Computed values

Within r2SCAN on HSE06 geometries, a complex of Zn on the Ga site and Zn on the Ga site (Zn_Ga–Zn_Ga) in InGaZnO4 (IGZO) (space group P2/m) (Ga and Zn ordered in rows, charge 0, spin 1, about C2h symmetry, nucleus: Zn with 4 O at 1.93 to 2.01 Å, part of the defect, 2.01 Å from the atom with the most spin, mean of 2 alike) is found to have a net spin on the atom (in its Voronoi cell) of 0.043 electrons.
Within HSE06 ΔSCF on r2SCAN+rVV10 geometries, a P atom (in a molecule with no bond to the surface; bonded to 3 O and C) of intact adsorbed BuPO3H2 on amorphous SiO2 with a surface OH density of 4.1 nm⁻² (θ = 0.69 nm⁻²) (remark: its lab check passed, but had no case like this; one small patch, and a learned potential made the glass; the surface is metastable, as it has a lower form) is found to have a core-level P 2p3/2 binding energy (from the vacuum level of the adsorbate-free surface, calibrated to one measured line) of 139.52 eV.